According to r2SCAN+D4, wurtzite carborundum (+2.4% equibiaxial strain in (11-20)) has a strain energy of 20.88 meV/atom and an average of the two in-plane principal stresses (tension taken as positive) of 13.07 GPa.